A (001)-oriented surface of tetragonal Ti₄Mn₂InSn in P4̄m2, no. 115 was studied in r²SCAN, where its surface energy equals 1.52 J m⁻².
Li27Cr4N16 in I-43m was studied in GGA-PBEsol, where its volume equals 9.2 A^3/atom.
Within r²SCAN, orthorhombic rubidium hexafluorogermanate in Immm, no. 71 is found to have an ε_∞ (r2SCAN) of 1.94.
Within r²SCAN, rhombohedral RbKLiAlH₆ in R3̄m, no. 166 is found to have a ΔH_f of -0.36 eV atom⁻¹.